Computed values

At the transition-state theory on r2SCAN+rVV10 level, the reaction N-H* + MoO2(acac)2 → N-MoO2(acac)* + Hacac (MoO2(acac)2 = bis(acetylacetonato)dioxomolybdenum) at a full inhibitor layer of acetic acid (bound by AcOH + NH2* → C2H3O2* + NH3; 4.3 per nm²), less one molecule per cell, on amorphous Si₃N₄ surface with 4.3 NH₂ nm⁻² and 4.3 NH nm⁻² (surface cell area 1.16 nm², p = 10 Pa) (remark: not checked against measurements; its edge-sharing tetrahedra may be unusually reactive; one patch of a glass that a learned potential made; the slab has a lower form; with estimated vibrations) shows a log10 of the reverse rate constant in s⁻¹ at 250 °C of 3.1 and a base-10 logarithm of the reactive sticking coefficient, 250 °C of -11.2.
At the transition-state theory with Eckart tunneling on PBE0-D3(BJ)//ωB97X-D3(BJ) level, gas-phase ligand exchange between Rh(CH₂CHCH₂)₃ and Al(CH₃)₃ to form Rh(CH₂CHCH₂)₂(CH₃) and Al(CH₂CHCH₂)(CH₃)₂ (remark: not checked against measurements; part of the path wasn't followed, so the barrier may be higher; a lower saddle may exist) shows a log₁₀[k∞(100 °C)/(cm³ molec⁻¹ s⁻¹)] of -24.7, a log₁₀[k∞(200 °C)/(cm³ molec⁻¹ s⁻¹)] of -23.0, a log₁₀[k∞(300 °C)/(cm³ molec⁻¹ s⁻¹)] of -21.8 and a log₁₀[k∞(400 °C)/(cm³ molec⁻¹ s⁻¹)] of -20.9.
At the scalar-relativistic PBE0 level, an isolated Mg⁰–Rb⁰ atom pair (state: lowest found, energy reference: free atoms) (remark: not checked against measurements) shows a potential energy of interaction with the atoms 1.8 Å apart of 7.654 eV, a potential energy of interaction with the atoms 2 Å apart of 4.738 eV, a potential energy of interaction with the atoms 2.2 Å apart of 3.080 eV, a potential energy of interaction with the atoms 2.4 Å apart of 2.049 eV, a potential energy of interaction with the atoms 2.6 Å apart of 1.342 eV and a potential energy of interaction with the atoms 2.8 Å apart of 0.785 eV.
At the transition-state theory on r2SCAN+rVV10 level, tricarbonyl(trimethylenemethane)ruthenium adsorbed on α-cristobalite SiO₂(101) with a surface Si-H density of 4.9 nm⁻² (surface cell area 1.63 nm², p = 10 Pa) (remark: not checked against measurements) shows a log10 of the fractional coverage of physisorbed or chemisorbed intact molecules in equilibrium with the gas at 250 °C, not counting reactions of -9.7.
According to rev-vdW-DF2, the surface reaction Ti(NH₃)I₃_ads → Ti(NH₂)I₃_ads + H_ads on TiN(100), N/Ti termination has a transition-state N–H bond length for the bond being broken of 1.37 Å, an abs(ν_imag) at the TS, rigid slab of 1413 cm⁻¹, a net atomic Bader charges summed over the adsorbate in the transition state of -0.36 e and a ZPE correction to Ea,fwd of -0.13 eV.
At the LDA level, a (100)-oriented TiO₂/GeO₂ superlattice in the rutile structure (repeated bilayer of 3 and 1 cation planes, free of stress, P2/m structure, ideal rutile basis, constant-strain monodomain values at 0 K) (remark: the same calculation in r2SCAN+rVV10 missed its lab check; undoped rutile TiO2 comes out much too soft) shows a cross-plane relative permittivity εr between applied fields of ±1 MV/cm of 46.8, an induced polarization perpendicular to the layers at E = 1 MV/cm of 4.05 μC/cm² and an energy-storage density W at E = 1 MV/cm (E ⊥ layers) of 2.02 J/cm³.
According to B2GP-PLYP-D3(BJ)//ωB97X-D3(BJ), the gas-phase ion-pair formation e⁻ + CFCl2 → CFCl⁺ + Cl⁻ + e⁻ (remark: not checked against measurements) has a thermochemical threshold Eth(0 K) of 9.03 eV.
According to HSE06, hydrogen interstitial defect in a-Ga-Zn-O, Ga/Zn = 5/1 (mean over the 9 sites having 1 Ga and 1 Zn as neighbours) (remark: a learned potential made the glass; probably too shallow; leaves out levels buried in the valence band) has an EKS − E_CBM for the occupied H level, q = -1 of -2.81 eV.
At the r2SCAN on r2SCAN+rVV10 geometries level, a surface W atom (bonded to 10 W, and to 3 C of the adsorbate; 0.1 Å above the adsorbate-free surface's top heavy atom) beside intact adsorbed aniline on clean W(110) (adsorbate coverage of 0.88 per nm²) shows a Bader effective charge of tungsten in the ground state of 0.32 e and a Bader charge of W with the core hole (hole charge included) of -0.28 e.
At the r²SCAN level, P21/c ZrO₂ with 6.25% of the cations replaced by Ga, charge-balanced by O vacancies at 1.56% site concentration (lattice-matched to the polar phase's (001) plane under +1% biaxial strain, own minimum-energy orientation, cation disorder from a single Zr₃₀Ga₂O₆₃ SQS) (remark: not checked against measurements) shows a pseudocubic lattice parameter, shortest axis of 5.112 Å, an intermediate axis length of the pseudocubic unit cell of 5.192 Å and a length of the longest pseudocubic cell edge of 5.333 Å.
When SiC (4H, P63mc) is measured, the defect level below the conduction band is 66.8 meV (for As, donor, hexagonal site) and the defect level below the conduction band is 127 meV (for As, donor, cubic site). At the DD-RSH-CAM + a hydrogenic model with r2SCAN's band mass level, As incorporated on the C sublattice in 3C-silicon carbide (F4̄3m, no. 216) (remark: this method missed its lab check) shows a trap level Et − Ev (+/0) of 2.40 eV and a trap depth Ec − Et (+/0) of 0.04 eV.
At the r2SCAN with spin–orbit coupling + Boltzmann transport with a constant relaxation time level, InNb₃ (Pm3̄n, no. 223) (r²SCAN geometry) (remark: the same calculation in r2SCAN missed its lab check on Hall coefficients for a constant mean free path; the lattice has imaginary phonons at 295 K in one or more functionals; the mean Hall coefficient's sign depends on the scattering that is assumed) shows a weak-field ordinary Hall coefficient at 295 K of 0.748 ×10⁻¹⁰ m³/C.
At the r2SCAN+rVV10 level, cation-deficient wurtzite GaN with 4.17% of cation sites vacant to compensate Ti on 12.5% of cation sites (zero stress, one Ga₄₀Ti₆N₄₈ special quasirandom structure (SQS)) shows a mean net Bader charge of Ga of 1.67 e, a mean net Bader charge of Ti of 2.03 e and a mean net Bader charge of N of -1.64 e.
At the LAK level, B2 NiAl (Pm-3m) (r2SCAN structure) shows a mean Fermi velocity vF of 7.58 ×10⁵ m/s.
According to HSE06, Zn incorporated on the Ca sublattice in cubic calcium fluoride (remark: this charge state isn't settled) has a Zn–F nearest-neighbour bond length for charge +1 of 2.03 Å, an off-center distance of the Zn dopant, charge state +1 of 0.36 Å, a Zn–F nearest-neighbour bond length for charge 0 of 2.06 Å, an off-center distance of the Zn dopant, charge state 0 of 0.01 Å, a Zn–F nearest-neighbour bond length for charge -2 of 2.74 Å and an off-center distance of the Zn dopant, charge state -2 of 0.00 Å.
At the r²SCAN level, an In atom (neighbours O at 2.04, 2.10, 2.17, 2.29 and 2.34 Å; nearest metal Zn at 3.05 Å; 2.49 Å from the defect) at interstitial H (charge +1; as a hydroxyl; nearest metals In at 2.5 Å, In at 2.6 Å, In at 2.7 Å, In at 2.7 Å and In at 3.0 Å) in amorphous InGaZnO_x (In/Ga/Zn molar ratio 5/1/3) (remark: such values missed their lab check, which had only other elements; a learned potential made the glass) shows a ¹¹⁵In quadrupolar coupling constant C_Q of 300 MHz and an electric-field-gradient (EFG) asymmetry η of 0.45.